Calculated properties

Ga<sub>2</sub>AlB<sub>2</sub>As<sub>5</sub> (Cm, #8), +0.5% biaxial strain in the (010) plane / r²SCAN / unit-cell parameter a 19.85 angstrom / b 3.732 angstrom / lattice parameter c 5.326 angstrom / crystal density 4.913 g/cm^3 / mean nearest-neighbour distance 2.223 angstrom / shortest center-to-vertex distance in the B coordination polyhedron 2.101 angstrom
AuInS2 (P42/m), +1% biaxial strain in the (001) plane / HSE06 / unit-cell parameter a 6.446 angstrom / lattice parameter c 6.769 angstrom / crystal density 4.439 g/cm^3 / mean nearest-neighbour distance 2.351 angstrom / shortest center-to-vertex distance in the S coordination polyhedron 2.299 angstrom / maximum first-shell S–neighbour separation r<sub>max</sub> 2.505 angstrom
NaCu2VS4 (P-42m), +1.2% uniaxial strain along [110] / HSE06 / unit-cell parameter a 5.459 angstrom / lattice parameter c 6.858 angstrom / crystal density 2.676 g/cm^3 / mean nearest-neighbour distance 2.281 angstrom / shortest center-to-vertex distance in the S coordination polyhedron 2.168 angstrom / maximum first-shell S–neighbour separation r<sub>max</sub> 2.313 angstrom
Nb15Co (Cmmm), +0.8% uniaxial strain along [010] / r²SCAN / unit-cell parameter a 6.514 angstrom / b 9.442 angstrom / lattice parameter c 9.101 angstrom / crystal density 8.618 g/cm^3 / mean nearest-neighbour distance 2.772 angstrom / shortest center-to-vertex distance in the Nb coordination polyhedron 2.718 angstrom
MnFe<sub>2</sub>Co<sub>3</sub> (C2/m, #12) / PBEsol / unit-cell parameter a 8.865 angstrom / b 2.774 angstrom / lattice parameter c 5.619 angstrom / crystal density 8.672 g/cm^3 / mean nearest-neighbour distance 2.410 angstrom / angle between the a and c axes of the conventional cell 107.8 deg
CuAgGeS<sub>3</sub> (Cm, #8), -1.5% biaxial strain in the (001) plane / PBEsol / unit-cell parameter a 12.40 angstrom / b 3.730 angstrom / lattice parameter c 5.585 angstrom / crystal density 4.847 g/cm^3 / mean nearest-neighbour distance 2.261 angstrom / shortest center-to-vertex distance in the Ag coordination polyhedron 2.477 angstrom
Cu<sub>8</sub>Ge (I4/mmm, #139), at 20 GPa / r²SCAN / unit-cell parameter a 7.364 angstrom / lattice parameter c 3.560 angstrom / crystal density 9.993 g/cm^3 / mean nearest-neighbour distance 2.442 angstrom / shortest center-to-vertex distance in the Ge coordination polyhedron 2.467 angstrom / maximum first-shell Ge–neighbour separation r<sub>max</sub> 2.495 angstrom
Ni2CuAuSe8 (C2/m) / r²SCAN / unit-cell parameter a 9.759 angstrom / b 7.295 angstrom / lattice parameter c 8.407 angstrom / crystal density 6.772 g/cm^3 / mean nearest-neighbour distance 2.402 angstrom / angle between the a and c axes of the conventional cell 124.2 deg
TiW7 (P4/mmm) / r²SCAN / unit-cell parameter a 4.481 angstrom / lattice parameter c 6.328 angstrom / crystal density 17.45 g/cm^3 / mean nearest-neighbour distance 2.741 angstrom
V<sub>2</sub>Mo<sub>5</sub> (C2/m, #12) / r²SCAN / unit-cell parameter a 9.797 angstrom / b 3.105 angstrom / lattice parameter c 6.928 angstrom / crystal density 9.257 g/cm^3 / mean nearest-neighbour distance 2.676 angstrom / angle between the a and c axes of the conventional cell 98.01 deg
Sn<sub>3</sub>ZnS<sub>4</sub> (R-3m, #166) / r²SCAN / unit-cell parameter a 3.974 angstrom / lattice parameter c 39.22 angstrom / crystal density 5.107 g/cm^3 / mean nearest-neighbour distance 2.788 angstrom
Sr<sub>2</sub>CuNi<sub>3</sub>P<sub>4</sub> (P-4m2, #115) / r²SCAN / unit-cell parameter a 4.084 angstrom / lattice parameter c 9.430 angstrom / crystal density 5.688 g/cm^3 / mean nearest-neighbour distance 2.494 angstrom